| compound | symmetry | theory | remark | formation energy [eV/atom] |
|---|---|---|---|---|
| Ag2WSe4 | I-42m | optB86b-vdW | doubtful: it includes the strain energy of another functional's geometry | -0.15 |